DFT results

Ga₂S₅ (I4/m, no. 87)
functional: PET-MAD-S 1.6 (machine-learned potential)
C44: 22.98 GPa
max. Γ phonon freq. (computed cell): 411.4 cm-1
isotropic Poisson ratio (VRH): 0.145
longitudinal acoustic velocity (polycrystalline average): 4.535 km/s
polycrystalline transverse sound velocity: 2.923 km/s
Debye temperature from elastic wave velocities: 345.7 K

Y₈P₃Te₄Se (R3̄m, no. 166), lutetium dopant on an yttrium site (next to 3 P and 3 Te), sublattice concentration 1/16
functional: HSE06
electronic DOS in a window of about ±0.4 eV centered on the Fermi energy: 0.308 states/eV per atom

Sr₄AgPtPd₆Al₈ (I4̄2m, no. 121)
functional: r2SCAN
V/N: 20.3 Å³ per atom

Pt₄Pd₃ (Immm, no. 71), (100) face, 6.9 Å thin film
functional: BEEF-vdW
electronic DOS in a window of about ±0.2 eV centered on the Fermi energy: 1.862 states/eV per atom